| Compound | Case | Theory | Shortest Cl-F distance (center to ligand) [Å] | Longest Cl-F distance (center to ligand) [Å] | Smallest F-Cl-F angle [degrees] | Largest F-Cl-F angle [degrees] |
|---|---|---|---|---|---|---|
| gaseous ClF5⁻ | doublet, anion of: chlorine pentafluoride | ωB97X-D3(BJ) | 1.751 | 2.157 | 89 | 179 |